Calculations on V_O near the a-SiO₂/a-InGaZnO₄ interface, model 2 (1.3 Å into the amorphous InGaZnO4 from interface 2, total charge 0, reaction: the O vacancy + H2 → 2 H on its cations) with HSE06 hybrid DFT (remark: one path at one site in one model; an end point may not be fully relaxed; more than one step, with one saddle converged; not checked against measurements) yield a reverse barrier of 1.41 eV. With HISS, we obtain for near-interface oxygen vacancy in a-HfO₂/a-In₃GaZn₂O₈ (2.8 Å into the amorphous In3GaZn2O8 from interface 2, total charge +2, reaction: H in the O vacancy + H on a nearby anion → the vacancy + H2) (remark: one path at one site in one model; not checked against measurements) a reverse barrier of 0.16 eV. Calculations on the etch step *HfF4 + *O + HF(g) + HF(g) → *HfF4-F + *O-H + HF(g) (HF splitting its H-F bond over HfF4 and O, with a second HF as the proton's relay) on a-HfO₂ with 6.7 F/nm² (at a site where one Hf atom starts bonded to O at 1.96, O at 2.03, O at 2.03, F at 2.16, F at 2.18, F at 2.25, F at 2.43 Å, 1.19 nm² cell) with r2SCAN+rVV10 (remark: not checked against measurements; a barrierless path may exist; a higher saddle may lie on the way; one patch of a glass that a learned potential made; one site of one small amorphous model; other bonds change too; the product isn't quite the equation's; the saddle covers only a later part of the step; the saddle covers only part of the step; the saddle may be that of another motion; the surface is metastable, as it has a lower form) yield a reverse barrier (from the adsorbed products) of 0.04 eV. With RPBE, we obtain for a near-interface Ga dangling bond backed by three N, Si₃N₄ on the polar faces of Al₀.₂₅Ga₀.₇₅N (0.6 Å into the Al0.25Ga0.75N from interface 1, the metal face, (0001), of Al0.25Ga0.75N against Si3N4, total charge 0, reaction: Ga• + H2 → Ga-H + H) (remark: one path at one site in one model; the released atom ends up bonded, not free; an end point may not be fully relaxed; more than one step, with one saddle converged; not checked against measurements) a reverse barrier of 0.02 eV. With HISS, we obtain for a near-interface Si dangling bond with three O neighbours in SiO₂/Si(001) (model 2) (2.6 Å into the amorphous SiO2 from interface 1, total charge 0, reaction: Si• + H2 → Si-H + H) (remark: one path at one site in one model; the products have a lower arrangement; the same calculation in HSE06 missed its lab check) a reverse barrier of 0.36 eV. Calculations on the etch step (*Si)SiF3 + H2O(g) → *SiH + SiF3(OH)(g) (H2O breaking the last Si-Si back bond; once the site has reacted with 2 F2) on Si(100)-(2×1), with one F on each dimer atom (1.18 nm² cell) with HSE06-D3(BJ)//r2SCAN+rVV10 with a CCSD(T) cluster correction (remark: r2SCAN+rVV10 missed its lab check on barriers; a higher saddle may lie on the way; may include the relief of strain in an etched pit; the saddle covers only a later part of the step; the saddle covers only part of the step) yield a reverse barrier (from the adsorbed products) of 2.15 eV. With HSE06 hybrid DFT, we obtain for regular network Al-O bond near the interface of a-InGaZnO₄ with an a-Al₂O₃ overlayer (0.8 Å into the amorphous Al2O3 from interface 2, total charge 0, reaction: Al-O + H2 → Al-H + H-O) (remark: one path at one site in one model; the end is hardly a minimum; not checked against measurements) a reverse barrier of 0.03 eV and a reaction energy (final less initial state) of 0.54 eV. Calculations on the etch step *AlF3 + HCl(g) → *AlF3-Cl + H (on 1 O) (HCl splitting its H-Cl bond) on fluorinated α-Al2O3(0001), with 15.3 bridging F per nm² (1.37 nm² cell) with ωB97M-V//r2SCAN+rVV10 (remark: not checked against measurements; a lower path may exist; a surface atom is also pulled from its site; the reacting atom has left the lattice) yield a reverse barrier of 3.97 eV.